Computed values

At the TPSS level, Mo<sub>2</sub>Y<sub>2</sub>C<sub>3</sub> [C2/m] (remark: doubtful: it includes the strain energy of another functional's geometry) shows a ΔE<sub>f</sub> of -0.47 eV/atom.
According to PBEsol, SnPb<sub>3</sub>S<sub>4</sub> [Pmma] has a ΔE<sub>f</sub> of -0.53 eV/atom.
At the PBEsol level, TaZr<sub>3</sub>C<sub>4</sub> [Pm-3m] shows a ΔE<sub>f</sub> of -0.89 eV/atom.
At the r2SCAN+rVV10 level, cubic perovskite NbCaO<sub>3</sub> shows a ΔE<sub>f</sub> of -3.03 eV/atom.